Simulation summary

[optB88-vdW] Y3Zr2N4 (P-3m1), W(Zr) defect, substitution level 1/8: density of states N(E) averaged over approximately EF ± 0.4 eV = 0.404 states/eV per atom